formula  case  method  remark  result
amorphous In-Ga-Zn oxide (In:Ga:Zn = 4:1:1)  O atom (bonded to 2 In and 1 Ga; 3.74 Å from the defect) at interstitial H (charge -1; as a hydroxyl; nearest metals In at 2.4 Å, Ga at 2.5 Å, In at 2.5 Å, In at 2.6 Å and Zn at 2.7 Å)  LAK on r²SCAN geometries  such values missed their lab check; a learned potential made the glass; it may ionize in a larger cell; metals trap two of the electrons, and in HSE06 such forms are almost never as stable as charge +1; includes a lasting rearrangement of the glass; the sign means little, as η is near 1  ¹⁷O quadrupole coupling constant (C_Q) -3.09 MHz
amorphous phase of In-Ga-Zn-O with 2:3:1 cation stoichiometry  O atom (of a hydroxyl; neighbours Ga at 1.86 Å (which has 4 O), In at 2.11 Å (6 O); H at 1.023 Å; 1.02 Å from the defect) at interstitial H (charge +1; as a hydroxyl; nearest metals Ga at 2.3 Å, In at 2.6 Å, In at 2.7 Å, In at 2.9 Å and In at 2.9 Å)  LAK on r²SCAN geometries  such values missed their lab check; a learned potential made the glass  ¹⁷O quadrupole coupling constant (C_Q) 5.83 MHz; electric field gradient asymmetry parameter 0.32
amorphous ternary oxide containing gallium and zinc in a mole ratio of 1 to 1  O atom (bonded to 1 Ga and 2 Zn; 3.48 Å from the defect) at an O vacancy with one H 4.0 Å away (charge -1; as H on metal; the missing O was bonded to 2 Ga and 2 Zn; the metals nearest to the vacant site are Ga at 1.3 Å, Zn at 1.8 Å, Zn at 2.1 Å, Zn at 3.2 Å and Zn at 3.4 Å)  LAK on r²SCAN geometries  such values missed their lab check; a learned potential made the glass; metals trap two of the electrons  ¹⁷O quadrupole coupling constant (C_Q) 4.12 MHz
amorphous phase of In-Ga-Zn-O with 3:2:1 cation stoichiometry  O atom (bonded to 2 In and 1 Ga; to 3 In and 1 Ga without the defect; 3.84 Å from the defect) at an O vacancy (charge +2; the missing O was bonded to 2 In, 1 Ga and 1 Zn; nearest metals In at 2.3 Å, In at 2.3 Å, Ga at 2.3 Å, Zn at 2.4 Å and Ga at 3.6 Å)  DFT-r2SCAN  such values missed their lab check; a learned potential made the glass; includes a lasting rearrangement of the glass  ¹⁷O quadrupole coupling constant (C_Q) 3.86 MHz; electric field gradient asymmetry parameter 0.69
amorphous phase of In-Ga-Zn-O with 1:4:1 cation stoichiometry  O atom (bonded to 3 Ga; 2.38 Å from the defect) at an O vacancy (charge 0; the missing O was bonded to 3 Ga and 1 Zn; nearest metals Ga at 1.4 Å, Ga at 1.8 Å, Ga at 2.4 Å, Zn at 2.5 Å and Ga at 3.7 Å)  LAK on r²SCAN geometries  such values missed their lab check; a learned potential made the glass  ¹⁷O quadrupole coupling constant (C_Q) -5.69 MHz
amorphous ternary oxide containing gallium and zinc in a mole ratio of 2 to 1  O atom (bonded to 3 Ga; to 3 Ga and 1 Zn without the defect; 3.50 Å from the defect) at an O vacancy (charge +2; the missing O was bonded to 3 Ga; nearest metals Ga at 2.5 Å, Ga at 3.3 Å, Zn at 3.3 Å, Zn at 3.4 Å and Ga at 3.5 Å)  HSE06 on r²SCAN geometries  such values missed their lab check; a learned potential made the glass; includes a lasting rearrangement of the glass  ¹⁷O quadrupole coupling constant (C_Q) 4.71 MHz
amorphous phase of In-Ga-Zn-O with 1:1:4 cation stoichiometry  O atom (bonded to 1 In and 3 Zn; 3.77 Å from the defect) at an O vacancy holding one H (charge +1; as H on metal; the missing O was bonded to 2 In and 2 Zn; nearest metals In at 1.9 Å, Zn at 2.0 Å, Zn at 2.2 Å, In at 3.0 Å and Ga at 3.0 Å)  DFT-r2SCAN  such values missed their lab check; a learned potential made the glass  ¹⁷O quadrupole coupling constant (C_Q) 2.69 MHz; electric field gradient asymmetry parameter 0.21
glassy Ga2O3  O atom (bonded to 3 Ga at 1.81 to 2.05 Å) (the higher in coupling of 2 such), defect-free quenched configuration #8  HSE06 on r²SCAN geometries  such values missed their lab check; a learned potential made the glass  ¹⁷O quadrupole coupling constant (C_Q) 5.57 MHz